GGA-PBE run on MnVO3 in R-3, no. 148, at the lattice parameters of MnNiO3 (remark: doubtful) finished: theoretical band gap = 0.0 eV
r²SCAN run on wurtzite MgTe in P63mc, +1% biaxial strain in the (0001) plane, other dimensions held finished: theoretical band gap = 3.0 eV; vs observed: unstrained MgTe (β, wurtzite, P63mc): band gap = 3.49 eV (direct)